Calculated properties

PF3 surface species on a RuAl(100) slab with aluminum termination | detailed balance with unit sticking on optB88-vdW//rev-vdW-DF2 (remark: the same calculation in rev-vdW-DF2 missed its lab check on binding energies; an adsorbate has partly split; some starts fell apart, so it may be short-lived) | log10 of the desorption rate constant in s⁻¹ at 200 °C -4.2 | log10 of the desorption rate constant in s⁻¹ at 300 °C -0.7 | log10 of the desorption rate constant in s⁻¹ at 400 °C 1.7
CpH adsorbed on Si-terminated PtSi(011) (axes b < a < c) | detailed balance with unit sticking on RPBE//rev-vdW-DF2 (remark: the same calculation in rev-vdW-DF2 missed its lab check on binding energies) | log10 of the desorption rate constant in s⁻¹ at 200 °C 6.6 | log10 of the desorption rate constant in s⁻¹ at 300 °C 8.6 | log10 of the desorption rate constant in s⁻¹ at 400 °C 10.0